First-principles data

At the PBE0 level, rhombohedral InF₃ (R3̄c, #167) shows a calculated energy gap of 6.9 eV. When it is measured, the band gap is 8.2 eV. At the PET-OMat-S (machine-learned potential) level, LaZn3C2 (P6/mmm) shows a Voigt–Reuss–Hill shear modulus of 45.00 GPa, an isotropic Young's modulus in the Voigt–Reuss–Hill (VRH) scheme of 118.7 GPa, a single-crystal elastic constant C11 of 174.5 GPa, a single-crystal elastic constant C12 of 90.19 GPa, a single-crystal elastic constant C13 of 56.11 GPa and a single-crystal elastic constant C33 of 231.2 GPa. At the PBE+U level, orthorhombic Eu₂FeC₄ (Ibam, #72) shows a V/N of 15 A^3/atom. According to PBE, tetragonal AgPt₂YO₄ (I4/mmm, #139) has a V/N of 14 A^3/atom. At the PBEsol level, monoclinic ordered In₀.₈Al₀.₂As₀.₄Sb₀.₆ (Cm, #8) shows a heat of formation of -0.1 eV per atom. According to TPSS, WTaS4 (P-6m2) has a density of states within about 0.2 eV of the Fermi energy of 0.384 states/eV per atom. At the HSE06@PBE level, a sheet of SnGeSe2 shows an ionization potential (IP) of 5.0 eV. According to PBE, PtPb (P63/mmc) (remark: without LO-TO splitting) has a top zone-centre optical mode of 155 cm-1. At the PBEsol level, CsPbBrCl2 (P4/mmm) (-2% biaxial strain in the (100) plane) shows an electron effective mass of 0.17 m_0. At the SCAN level, monoclinic ordered CdSe₀.₇₅Te₀.₂₅ (Cm, #8) (shear strain of +3.38% between the [010] and [100] directions) shows a direction-averaged hole mass mh (harmonic mean) of 0.206 m_0. According to PBE, Ga5AlP4As2 (P3m1) (+1.6% uniaxial strain along [11-20]) has a calculated direct gap Eg,dir of 0.683 eV. According to PBEsol, rhombohedral YInN₂ (R3̄m, #166) (external pressure of 3 GPa) has a static εr of 34.